| compound | system | theory | calculated lowest direct bandgap [eV] | orientationally averaged effective hole mass (harmonic average) [m₀] | E_strain [meV atom⁻¹] | σ_uniaxial (tensile > 0) [GPa] | measured |
|---|---|---|---|---|---|---|---|
| 2H-gallium(II) sulfide | under uniaxial strain of +0.75% in the [11-20] direction | HSE06+D3 | 2.736 | 0.542 | 0.403 | 0.825 | unstrained GaS (P63/mmc): smallest direct gap 2.8 eV (298 K, approximate one-photon absorption edge) |